DFT (PBEsol) predicts that BaSr2ReO6 [I4/m] (remark: doubtful: the cell and its end members may not have kept one structure) has an alloy formation enthalpy from the I4/m parent compounds Ba3ReO6 and Sr3ReO6 of 88.19 meV per atom. MACE-MPA-0 (machine-learned potential) predicts that Ba2SrReO6 [I4/m] (remark: doubtful: the cell and its end members may not have kept one structure) has an alloy formation enthalpy from the I4/m parent compounds Ba3ReO6 and Sr3ReO6 of -74.52 meV per atom.